orthorhombic In(SeO₃)Cl in Pbca, No. 61, at 600 K by r2SCAN+rVV10 → cubic force at classical thermal amplitudes (% of harmonic) 23, percentage of the inverse lifetime of heat-carrying phonons due to four-phonon collisions 21, wave-like tunneling share of κL in percent 20
tetragonal Zn₄O₃S in I4̄2m, No. 121, at 300 K by r2SCAN → cubic force at classical thermal amplitudes (% of harmonic) 21, percentage of the inverse lifetime of heat-carrying phonons due to four-phonon collisions 11, wave-like tunneling share of κL in percent 1
phenakite (beryllium silicate), at 600 K by r2SCAN → cubic force at classical thermal amplitudes (% of harmonic) 18, percentage of the inverse lifetime of heat-carrying phonons due to four-phonon collisions 6, wave-like tunneling share of κL in percent 6
triclinic TiV₃O₈ in P1, No. 1, at 300 K by r2SCAN+U → cubic force at classical thermal amplitudes (% of harmonic) 16, percentage of the inverse lifetime of heat-carrying phonons due to four-phonon collisions 4, wave-like tunneling share of κL in percent 6
hexagonal AuIrS₂ in P6₃/mmc, No. 194, at 300 K by r2SCAN → cubic force at classical thermal amplitudes (% of harmonic) 13, percentage of the inverse lifetime of heat-carrying phonons due to four-phonon collisions 11, wave-like tunneling share of κL in percent 0.00
tetragonal Cr₂ReO₆ in P4₂/mnm, No. 136, at 300 K by r2SCAN+U → cubic force at classical thermal amplitudes (% of harmonic) 13, percentage of the inverse lifetime of heat-carrying phonons due to four-phonon collisions 2, wave-like tunneling share of κL in percent 1
Y4GeTe4 in C2/m, at 600 K by r2SCAN+rVV10 → cubic force at classical thermal amplitudes (% of harmonic) 25, percentage of the inverse lifetime of heat-carrying phonons due to four-phonon collisions 10, wave-like tunneling share of κL in percent 6
ZrIrSb in F-43m, at 300 K by r2SCAN → cubic force at classical thermal amplitudes (% of harmonic) 12, percentage of the inverse lifetime of heat-carrying phonons due to four-phonon collisions 6, wave-like tunneling share of κL in percent 0.00
alpha-lithium orthoborate, at 300 K by r2SCAN → cubic force at classical thermal amplitudes (% of harmonic) 15, percentage of the inverse lifetime of heat-carrying phonons due to four-phonon collisions 7, wave-like tunneling share of κL in percent 9
NiZrF6 in R-3, at 300 K by r2SCAN+U → cubic force at classical thermal amplitudes (% of harmonic) 20, percentage of the inverse lifetime of heat-carrying phonons due to four-phonon collisions 17, wave-like tunneling share of κL in percent 10
rhombohedral AlCrO₃ in R3̄, No. 148, at 300 K by r2SCAN+U → cubic force at classical thermal amplitudes (% of harmonic) 12, percentage of the inverse lifetime of heat-carrying phonons due to four-phonon collisions 2, wave-like tunneling share of κL in percent 1
tetragonal Ag₂BeSiS₄ in I4̄, No. 82, at 300 K by r2SCAN → cubic force at classical thermal amplitudes (% of harmonic) 19, percentage of the inverse lifetime of heat-carrying phonons due to four-phonon collisions 30, wave-like tunneling share of κL in percent 14